O5Sn2Zn (Cmcm, #63) | r2SCAN meta-GGA | weight fraction released as O2 in the first step: 16.7 %